Simulation summary

Formula	Space group	System	Functional	Remark	Result	lab value
Nb2Mo2O11	R-3m	sheet, 2 layers	MS2	-	CBM effective mass 0.56 m0	-
AuCuIn₄(101) slab	P4/mmm	film 14.8 angstroms in thickness	WC	-	workfunction 3.96 eV	-
Mn₂PtCu	F222	-	vdW-DF	not the ground state	electronic DOS in a window of about ±0.4 eV centered on the Fermi energy 0.677 states/eV per atom; spin polarisation of the electronic states near the Fermi level -28.75 %; largest local magnetic moment (spin contribution) 3.687 Bohr magnetons	-
SrCaCr₂O₈(100) slab	I-4m2	film 7.4 angstroms in thickness	HSEsol	-	calculated E_gap 4.19 eV	-
HgZnSSe(11-20) slab	R3m	film 4.0 angstroms in thickness	hybrid DFT (HSE06)	-	electron affinity χ 3.63 eV	-
IrSbAs(001) slab	P2₁/c	film 8.8 angstroms in thickness	hybrid DFT (HSE06)	-	calculated E_gap 0.00 eV	bulk IrSbAs (phase not stated): band gap 0.4 eV (ceramic, approximate thermal gap, sintered sample, data up to 800 K, resistivity versus temperature)
Mn₂FePtNi₈	Cm	-	PET-OMat-S (machine-learned potential)	-	formation enthalpy -0.15 eV atom⁻¹	-
SrPd₃Ag₂	P6/mmm	-	DFT (PBEsol)	-	electronic DOS in a window of about ±0.4 eV centered on the Fermi energy 0.399 states/eV per atom	-
In₃GaP₂Sb₂	P3m1	Sn-on-In substitution (next to 3 P and 1 Sb), with 16.7% tin	BLYP	doubtful	net spin magnetic moment per cell 0.000 Bohr magnetons; largest local magnetic moment (spin contribution) 0.000 Bohr magnetons	-
Am₄As₃P	Pm-3m	-	hybrid DFT (HSE06)	-	magnetic moment 3.00 Bohr magnetons per atom	-
Sr2Cu4GeAs3	P-4m2	-	optB88-vdW	-	electronic DOS in a window of about ±0.4 eV centered on the Fermi energy 0.317 states/eV per atom	-
Al₈C₃N₄	R-3m	Si-on-Al substitution (next to 3 C), with 12.5% silicon	DFT (r2SCAN)	-	a 3.190 Å; lattice constant c 54.77 Å; average nearest-neighbor distance at the 3-coordinate dopant site 1.896 Å; per-atom volume change ΔV/V_0 -2.501 %	-
Mg₃Ir₂RhIn₃	P-62m	neutral In-on-Ir antisite, 27 atoms per supercell, pure elements as reference	DFT (PBEsol)	doubtful	E_form 0.52 eV	-
Zr₂CoNi	P2₁/m	-	r²SCAN+rVV10	-	electronic DOS in a window of about ±0.2 eV centered on the Fermi energy 0.803 states/eV per atom	-
O2I	P21/c	neutral O vacancy (site 1 of 4), 24-atom cell	r²SCAN+D3(BJ)	-	mean outward relaxation of the nearest neighbours around the defect -0.177 Å; maximum change in position of a host atom 0.707 Å	-
monoclinic La₂MnNiO₆(010) slab	-	film 10.8 angstroms in thickness	r²SCAN+rVV10	-	electron affinity χ 4.39 eV	-